First-principles data

Task: estimate the RPBE-D3//r2SCAN+rVV10 result for CH4 on the fully Si–CH3 terminated Si(111) surface (coverage 0.87 per nm², intact) (remark: not checked against measurements).
Answer: Ead (negative values indicate attraction to the surface) -0.11 eV

Q: What does r2SCAN+rVV10 give for AsH3 on low-cristobalite SiO2(101) with OSiMe3 and OH densities of 2.4 and 2.4 per nm², respectively (coverage 0.61 per nm², intact) (remark: not checked against measurements; one of several forms of this termination)?
A: The Ead (negative values indicate attraction to the surface) is -0.33 eV.